a 5-layer stack of WS2 in AbA BcB CbC AcA CbC stacking (anion positions in capital letters, lowest atomic plane first) was studied in r2SCAN+rVV10 (remark: not checked against measurements), where its average electrostatic potential at the atoms of layer 5 relative to those of layer 4 (layers numbered from the bottom) equals -60.6 mV and its areal density of electrons transferred upward from layer 4 to layer 5 equals 1.74 ×10¹² cm⁻².
Within r2SCAN+rVV10, a 5-layer stack of BN in Ab Ca Bc Ca Ac stacking (anion positions in capital letters, lowest atomic plane first) (remark: not checked against measurements) is found to have an average electrostatic potential at the atoms of layer 5 relative to those of layer 4 (layers numbered from the bottom) of -22.5 mV and an areal density of electrons transferred upward from layer 4 to layer 5 of 0.17 ×10¹² cm⁻².
Within r2SCAN+rVV10, a 5-layer stack of MoS2 in AbA BcB CaC AcA BaB stacking (sites lettered from the bottom, anions in capitals) (remark: not checked against measurements) is found to have an average electrostatic potential at the atoms of layer 5 relative to those of layer 4 (layers numbered from the bottom) of 47.2 mV and an areal density of electrons transferred upward from layer 4 to layer 5 of -1.69 ×10¹² cm⁻².